transition-state theory on ωB97M-V//r2SCAN+rVV10 predicts that the reaction Ga (adatom) + Al (top layer) → Ga (top layer) + Al (adatom) (an adatom's exchange into the top layer) on unpassivated clean AlN(10-10) surface (1.23 nm² cell) (remark: not checked against measurements) has a common logarithm of the reaction rate constant over the barrier (s⁻¹) at T = 1100 °C of 2.5, a common logarithm of the reaction rate constant over the barrier (s⁻¹) at T = 1350 °C of 4.0 and a common logarithm of the reaction rate constant over the barrier (s⁻¹) at T = 1600 °C of 5.2.
r2SCAN predicts that a Zn atom (neighbours O at 1.91, 1.97, 2.03, 2.09 and 2.47 Å; nearest metal In at 2.91 Å; 4.85 Å from the defect) at an O vacancy (charge +1; the missing O was bonded to 2 In and 1 Ga; nearest metals In at 1.7 Å, Ga at 1.8 Å, In at 2.5 Å, Ga at 2.9 Å and Zn at 3.0 Å) in amorphous oxide with a metal composition of In:Ga:Zn = 2:3:1 (remark: not checked against measurements; a learned potential made the glass; the isotropic part lacks core polarization; this form is never the stable one in HSE06) has a Fermi contact term a_iso for ⁶⁷Zn of 15.1 MHz, a smallest-magnitude principal value of the ⁶⁷Zn hyperfine tensor of 14.0 MHz, an intermediate-magnitude principal value of the ⁶⁷Zn hyperfine tensor of 14.4 MHz and a largest-magnitude ⁶⁷Zn A-tensor principal component of 16.9 MHz.
PBEsol + Boltzmann transport with a constant mean free path predicts that PtGa [P213] (r2SCAN structure) (remark: the same calculation in r2SCAN missed its lab check) has a 295 K ordinary Hall coeff. (low field, − for electrons, + for holes) of 12.4 ×10⁻¹⁰ m³/C.
PBEsol predicts that an In_Si center in diamond cubic Si [Fd-3m] (charge -1) has a diagonal element of the isotropic on-site force-constant matrix of In of 10.5 eV/Å².
r2SCAN+rVV10 predicts that non-polar orthorhombic (Pbcn) HfO2 with Zr on 75% of the cation sites, with the dopants filling adjacent cation planes in turn, normal to the polar phase's b axis (stress-free, Zr24Hf8O64 cell) has a V/N_cation of 36.75 Å^3.
ωB97M-V//ωB97X-D3(BJ) gives the fragmentation of gas-phase MoO2Cl2(OH2)⁺ to H2O⁺ and neutral MoO2Cl2 (remark: not checked against measurements) a dissociation energy (T = 0 K) of 2.41 eV.
r2SCAN ΔSCF gives the nearest metal to an H on metal at an O vacancy holding one H (charge -1; with two electrons trapped on metals) in amorphous oxide with a metal composition of In:Ga:Zn = 2:1:2 (remark: not checked against measurements; a learned potential made the glass; without the cell's charged background, about 0.2 eV higher per unit of positive charge; most sites may ionize in a larger cell; some sites aren't minima in HSE06; some sites include a lasting rearrangement of the glass; most sites are probably less stable than at charge +1) an In 3d binding energy minus its mean value in the defect-free film (averaged over 5 In sites) of -0.09 eV, a lowest In 3d binding energy shift among 5 In sites with respect to the In average in the defect-free film of -0.26 eV and an In 3d core-level shift (CLS) from the mean In 3d BE of the defect-free film, maximum across the 5 sites that are In of 0.19 eV.
PBEsol gives Zr-doped Σ3 (112)[1-10] symmetric tilt grain boundary in bcc Mo (one solute atom per 0.73 nm²) (remark: the same calculation in r2SCAN missed its lab check) a solute binding energy at the most stable site relative to a substitutional site in bulk Mo, negative if bound of -0.02 eV.
harmonic transition-state theory on rev-vdW-DF2 predicts that the reaction Ti(CH3CH(CH3)O)(NH)* → Ti(CH3CH(CH3)O)N* + H* on N/Ti-terminated TiN(100) (remark: this method missed its lab check on barriers; the barrier may be too low, as DFT didn't follow the whole path) has a log10 k_fwd (s⁻¹) at 200 °C of 2.7, a log10 k_fwd (s⁻¹) at 300 °C of 4.5, a log10 k_fwd (s⁻¹) at 400 °C of 5.8 and a base-10 logarithm of the per-site reverse rate constant in s⁻¹ at 300 °C and unit coverages of 13.1.
HSE06 on r2SCAN geometries predicts that a Ga atom (bonded to 6 O; to 5 O without the defect; 2.58 Å from the defect) at interstitial H (charge -1; as a hydroxyl; nearest metals Ga at 2.4 Å, Ga at 2.4 Å, Ga at 2.6 Å, In at 2.9 Å and In at 3.1 Å) in amorphous indium gallium oxide with an atomic In:Ga ratio of 1:1 (remark: such values missed their lab check; a learned potential made the glass; it may ionize in a larger cell; metals trap two of the electrons, and in HSE06 such forms are almost never as stable as charge +1; includes a lasting rearrangement of the glass) has a ⁷¹Ga quadrupole coupling constant (C_Q) of -4.3 MHz.
binary-encounter-Bethe (BEB) theory on Hartree-Fock orbitals with an ωB97M-V threshold predicts that gaseous TaH5 (name: tantalum pentahydride) (remark: not checked against measurements; Hartree-Fock's electronic state may differ from DFT's) has a 12 eV total electron ionisation (EI) cross-section of 0.243 Å², a 15 eV total electron ionisation (EI) cross-section of 1.46 Å², a 20 eV total electron ionisation (EI) cross-section of 3.59 Å², a 30 eV total electron ionisation (EI) cross-section of 5.97 Å², a 50 eV total electron ionisation (EI) cross-section of 7.31 Å² and a 70 eV total electron ionisation (EI) cross-section of 7.38 Å².
r2SCAN gives an O atom (bonded to 2 In and 2 Zn; 3.31 Å from the defect) at interstitial H (charge +1; as a hydroxyl; nearest metals Zn at 2.3 Å, Zn at 2.4 Å, Zn at 2.8 Å, In at 2.9 Å and Zn at 2.9 Å) in amorphous oxide with a metal composition of In:Ga:Zn = 4:2:3 (remark: not checked against measurements; a learned potential made the glass; without the cell's charged background, about 0.2 eV higher per unit of positive charge; with the core hole its sign may differ) an initial-state O 1s core-level binding energy shift relative to the O average in the defect-free film of -0.35 eV and an initial-state contribution to the O 1s binding energy shift, referenced to the same atom with no defect present of 0.33 eV.
optB88-vdW//r2SCAN+rVV10 gives tricarbonyl(cycloheptatriene)molybdenum adsorbed on methylated amorphous SiO2 (a model of SiOCH), with 2.8 Si-CH3 and 1.4 OH per nm² (1.45 nm² cell) (remark: not checked against measurements; one patch of a glass that a learned potential made; the slab may have a lower form) a molecular ΔE_ads (negative for binding) of -1.00 eV.
B3LYP-D4/C-PCM predicts that the second transition state in the aqueous cleavage of the Si-O bond of Si(OH)2-O in the ring Si(OH)2O(SiH2O)3 (a cluster model of SiO2) by water (3 further explicit waters, in pure water, associative path; at this point: 2 H transfers) has a Si–O_LG distance (LG: leaving group) of 1.686 Å and an abs(ν_imag) of 586 cm⁻¹.
RPBE gives diffusion of the W vacancy in bulk C11b WSi2 (remark: not checked against measurements) an energy barrier for migration of 5.74 eV.
r2SCAN+rVV10 gives a shorted capacitor of polar (Pca21) ZrO2 (001) between W(110) electrodes (8 cation planes thick, bcc W strained to fit the film, abrupt single-domain model, polarization counted from cubic fluorite, planes counted from the interface that the polarization points away from) (remark: not checked against measurements) a mean QTAIM charge of the cations in cation plane 1 of 2.46 e, a mean QTAIM charge of the cations in cation plane 2 of 2.68 e, a mean QTAIM charge of the cations in cation plane 3 of 2.68 e, a mean QTAIM charge of the cations in cation plane 4 of 2.68 e, a mean QTAIM charge of the cations in cation plane 5 of 2.68 e and a mean QTAIM charge of the cations in cation plane 6 of 2.68 e.
HSE06 on r2SCAN geometries predicts that an O atom (bonded to 1 In and 2 Ga; 2.85 Å from the defect) at an O vacancy holding one H (charge +1; as H on metal; the missing O was bonded to 2 In, 1 Ga and 1 Zn; nearest metals Ga at 1.9 Å, In at 2.4 Å, In at 2.5 Å, Zn at 2.6 Å and In at 3.4 Å) in amorphous In-Ga-Zn oxide (In:Ga:Zn = 3:1:1) (remark: such values missed their lab check; a learned potential made the glass) has a ¹⁷O quadrupole coupling C_Q (eQV_zz/h) of 5.46 MHz.
LAK on r2SCAN geometries gives interstitial H (charge 0; as H on metal; nearest metals Zn at 1.7 Å, Zn at 1.7 Å, Zn at 2.6 Å, Zn at 2.8 Å and Zn at 3.1 Å) in amorphous oxide with a metal composition of In:Ga:Zn = 2:1:3 (remark: not checked against measurements; a learned potential made the glass; this form is never the stable one in HSE06) an effective fraction of the ~160-atom cell over which the spin is delocalised (participation ratio) of 0.093.
scalar-relativistic PBE0 predicts that an isolated pair of neutral Rh and Hg atoms (lowest electronic state found, relative to the separate atoms) (remark: not checked against measurements) has a pair potential V(r) at r = 1.5 Å of 33.68 eV, a pair potential V(r) at r = 1.6 Å of 21.85 eV, a pair potential V(r) at r = 1.8 Å of 8.743 eV, a pair potential V(r) at r = 2 Å of 3.068 eV, a pair potential V(r) at r = 2.2 Å of 0.609 eV and a pair potential V(r) at r = 2.4 Å of -0.248 eV.
r2SCAN predicts that a free-standing 1.06 nm diameter [100] nanowire of Nb [Im-3m] (16 atoms per repeat) (remark: this method missed its lab check on elements' work functions; magnetic here, unlike the bulk, perhaps spuriously) has a work function Φ of 3.83 eV.
r2SCAN predicts that a Si_i center in RhSi [Pnma] (remark: not checked against measurements) has an effective defect formation energy in the stoichiometric compound at 300 °C of 2.95 eV.
PBEsol predicts that tetragonal (P42/nmc) Hf0.5Zr0.5O2 with Ce on 25% of the cation sites (stress-free, one quasi-random Hf12Zr12Ce8O64 cell) (remark: the same calculation in r2SCAN+rVV10 missed its lab check) has an average clamped static dielectric constant of 54.5, a smallest principal static relative permittivity, strain-clamped of 25.4, an intermediate principal value of the clamped static dielectric tensor of 61.0 and a maximum principal value of the clamped static dielectric tensor (constant strain) of 77.2.
r2SCAN ΔSCF on r2SCAN+rVV10 geometries predicts that an O atom (in C5H7O2; bonded to C, and to Al of the surface; accepting an H bond from O; one of 2 alike) of reacted acetylacetone (enol) (split into C5H7O2 (on Al) and H (on O)) on pristine (0001) facet of α-phase Al2O3 (coverage 0.73 per nm²) (remark: other products may be lower) has an O 1s core-electron binding energy (CEBE) from the adsorbate-free substrate's vacuum level on a scale anchored to one measured line of 537.42 eV, a ΔE_B(O 1s) relative to the substrate line of 2.08 eV, an initial-state O 1s chemical shift referenced to the substrate signal of 1.93 eV and a screening component of the substrate-referenced oxygen 1s binding-energy shift of 0.15 eV.
PBEsol + dilute-defect thermodynamics predicts that a Ca_Si center in CaSi [Cmcm] (remark: not checked against measurements) has an effective defect formation energy in the stoichiometric compound at low temperature of 3.53 eV.
rev-vdW-DF2 on r2SCAN+rVV10 geometries predicts that one Ne atom in hydrogenated amorphous SiCN with 39 atomic percent hydrogen (simulated as Si36N22C28H54) (at one cell's bottleneck, centred 2.17 Å from the nearest atom of the undisturbed glass, closest contact Ne to H 2.28 Å) (remark: not checked against measurements; the glass is a bond-switching model) has an E_a for permeation (highest transition state on the easiest route through the glass vs. the free gas) of 0.08 eV and a diffusion activation energy E_D (maximum along the most favourable pathway through the glass, measured from the most stable site) of 0.18 eV.
HSE06 on r2SCAN geometries gives a Ga atom (neighbours O at 1.86, 1.86, 1.95 and 1.98 Å; nearest metal Ga at 2.81 Å; 1.9 Å from the defect) at an O vacancy (charge +1; the missing O was bonded to 3 Ga; nearest metals Ga at 1.8 Å, Ga at 1.9 Å, Ga at 2.7 Å, Ga at 3.4 Å and Zn at 3.4 Å) in amorphous gallium zinc oxide with an atomic Ga:Zn ratio of 2:1 (remark: a learned potential made the glass; this form is never the stable one in HSE06) a site-projected s spin magnetisation (PAW sphere) of 0.057 electrons, an on-site p spin magnetisation within the PAW radius of 0.050 electrons and a d-projected spin population within the atomic PAW sphere of 0.013 electrons.
r2SCAN + a Boltzmann size-effect model predicts that Li2AuIn [F-43m] ((111) top surface, current along [10-1], single crystal with fully diffuse surfaces) (remark: not checked against measurements; its bulk resistivity comes from a calculation that missed its lab check) has a thin-film resistivity at 295 K and 5 nm thickness of 18.5 μΩ·cm, a thin-film resistivity at 295 K and 10 nm thickness of 13.7 μΩ·cm and a thin-film resistivity at 295 K and 20 nm thickness of 11.2 μΩ·cm.
optB88-vdW//rev-vdW-DF2 gives the surface reaction HCl* + O* → OH* + Cl* on the Si-terminated Mo5Si3(110) surface (remark: not checked against measurements) a reaction energy at infinite separation of the adsorbed species of -1.19 eV.
transition-state theory on r2SCAN+rVV10 predicts that one Cl2 molecule in organosilicate glass (SiCOH) with CH3/Si = 2/3 (Si27C18O45H54 model) (remark: not checked against measurements; the glass is a bond-switching model; may hold only below about 10^5 Pa; for the intact gas, which may also react with the glass; uncertain by an order of magnitude or more; a real film may be far more permeable; in some cells a lower path may be missing, or the top is approximate, as no saddle converged, or what the saddle joins is unconfirmed) has a log10 permeability in mol/(m s Pa) at 25 °C (dilute-gas limit, median of 5 cells) of -21.8.
ωB97M-V/SMD//B3LYP-D4 gives the eighth intermediate in the aqueous cleavage of the Si-N bond of Si(NH2)2F-NHSiH3 (a cluster model of silicon nitride) by water (helped by H2SO4) (3 further explicit waters, etchant at 1 mol/L, its parts already together, associative path; at this point: adduct) a Wiberg bond order (WBO) of the silicon–nitrogen bond to the leaving group of 0.46, a central Si atomic charge (IAO) of 1.81 e and a leaving-nitrogen IAO charge of -0.93 e.
r2SCAN gives the perfect screw dislocation in GaAs [F-43m] (Burgers vector 1/2⟨110⟩, line along ⟨110⟩, core structure: shuffle set, in the middle of a six-membered ring, dipole array with cores 20 Å apart) (remark: not checked against measurements) a minimum bond angle at the core of 90 deg, a largest bond angle in the core of 131 deg, a (ΔV/V_bulk)_min of the atomic Voronoi cells at the core of -2.2 % and a maximum change in atomic Voronoi volume relative to bulk at the dislocation core of 1.8 %.
a collision-limit estimate on CCSD(T)//PBE0-D3(BJ) predicts that the gas-phase reaction Ir(acac)(CO)2 → Ir(acac)(CO) + CO (acac: acetylacetonato) (remark: not checked against measurements) has an upper-limit estimate of log10(k_∞ / s⁻¹) at T = 200 °C of -12.9, an upper-limit estimate of log10(k_∞ / s⁻¹) at T = 300 °C of -7.4 and an upper-limit estimate of log10(k_∞ / s⁻¹) at T = 400 °C of -3.6.